DFT-r2SCAN gives Mg1 Te4 Zn3 (P3m1) a heat of formation of -0.67 eV atom⁻¹. DFT-PBEsol gives Ni1 Pd9 Sn2 (P4/mmm) (remark: not the ground state; doubtful) a heat of formation of -0.32 eV atom⁻¹. DD-RSH-CAM gives β-magnesium silicide a calculated widest DOS gap near the Fermi level EF of 0.529 eV and a calculated HOMO-LUMO gap of 0.529 eV. In experiments on Mg2Si (Fm-3m), the band gap is 0.77 eV (antifluorite, 0 K). DFT-HSE06 predicts that the (10-10) Nb1 Pd1 Si1 surface (P-62m) (9.2-Å-thick slab) has a mean density of states in a window of roughly ±0.2 eV centred on EF of 0.351 states/eV per atom. DFT-HSE06 predicts that Be1 Mg3 S4 (I-42m) has a calculated density of 2.153 g/cm3, a mean nearest-neighbour distance of 2.254 angstrom and an average distance between Mg and its 4 nearest neighbours of 2.443 angstrom. PET-OMat-S (machine-learned potential) predicts that S1 Se4 Te1 Ti3 (Cm) (remark: doubtful: it includes the strain energy of another functional's geometry) has a mixing enthalpy with respect to P31m Ti3S5Te and P31m Ti3Se5Te of -2.046 meV/atom. EV93 gives the (111) surface of Pu3Ga (Pm-3m) (5.1 Å film) (remark: not the ground state) a WF of 2.65 eV. MS1 gives AgBiSTe (P4/nmm) a calculated electronic band gap of 0.00 eV. MACE-MPA-0 (machine-learned potential) predicts that Cr2 Pd3 Pt3 (Fmmm) has a V/N of 15.1 Å³ per atom. DFT (LDA) gives Cu2 Si2 Y1 (I4/mmm) (remark: doubtful: it includes the strain energy of another functional's geometry) a heat of formation of -0.66 eV atom⁻¹. DFT-PBEsol gives Pd_Rh in Nb1 Rh1 (P4/mmm) (x_Pd = 25%) a mean density of states in a window of roughly ±0.4 eV centred on EF of 0.810 states/eV per atom. DFT-HSE06 predicts that O_F (3-fold site) in Cd2 F5 K1 (Immm) (1/20 substitution) has a substitution energy of 3.83 eV. rVV10 predicts that Ge1 Ru2 Sn1 (P4/mmm) has a calculated electronic band gap of 0.00 eV. DFT-HSE06 predicts that Y3NiGa3Si2 (P-62m) (remark: doubtful: it includes the strain energy of another functional's geometry) has a heat of formation of -0.77 eV atom⁻¹. optB88-vdW gives W_i^0 in Nb1 S2 Se2 W1 (P3m1) (relative to the pure elements, supercell of 48 atoms) an E_f of 5.05 eV. rev-vdW-DF2 predicts that C_Si^0 in C2 Si1 Ta1 (P-4m2) (supercell of 32 atoms) has a mean density of states in a window of roughly ±0.4 eV centred on EF of 0.274 states/eV per atom. TASK gives the (100) surface of MgSeO3 (Pnma) (11.8 Å film) an E_vac − E_CBM of 2.39 eV. DFT-HSE06 gives Pt_Ni in Cu1 Li2 Ni1 O4 (P2/m) (1/4 substitution) a substitution energy of 0.72 eV. DFT-r2SCAN predicts that Nb2 Ta2 Ti1 (C2/m) has a mean density of states in a window of roughly ±0.2 eV centred on EF of 1.432 states/eV per atom. DFT-PBEsol predicts that Nb2 Si8 Ti1 Zr1 (C222) has a mean density of states in a window of roughly ±0.4 eV centred on EF of 0.270 states/eV per atom and a mixing enthalpy with respect to F222 TiNbSi4 and F222 ZrNbSi4 of 2.512 meV/atom. DFT-HSE06 gives Vac_Mg^0 (8-fold site) in Au3 Ga1 Mg4 (P4/mmm) (supercell of 32 atoms) (remark: doubtful) a mean density of states in a window of roughly ±0.4 eV centred on EF of 0.246 states/eV per atom. DFT (LDA) gives N8 Re1 Si5 (P1) (closely spaced impurity pair) (remark: doubtful) a calculated widest DOS gap near the Fermi level EF of 0.805 eV. DFT-r2SCAN predicts that Pt_Cu (site 2 of 3) in Ag2 Co3 Cu3 (P3m1) (x_Pt = 8.33%) has a mean density of states in a window of roughly ±0.4 eV centred on EF of 0.562 states/eV per atom, a spin polarisation near the Fermi level of -47.14 %, a net spin magnetisation per cell of 23.34 μ_B and a maximum atom-resolved spin moment of 2.038 μ_B. DFT-PBEsol predicts that Va_V^0 (6-fold site) in Ti2 V11 (R-3m) (supercell of 52 atoms) has a mean density of states in a window of roughly ±0.4 eV centred on EF of 1.320 states/eV per atom.